{"formula": "Zr4TaWAu2", "sg": "P4/mmm", "case": "1 + 1 superlattice", "xc": "rev-vdW-DF2", "near-Fermi-level density of states (DOS, window half-width ≈ 0.4 eV) [states/eV per atom]": 0.912}
{"formula": "YLu", "sg": "P-3m1", "case": "2 + 2 superlattice", "xc": "r2SCAN+SOC", "near-Fermi-level density of states (DOS, window half-width ≈ 0.4 eV) [states/eV per atom]": 1.536}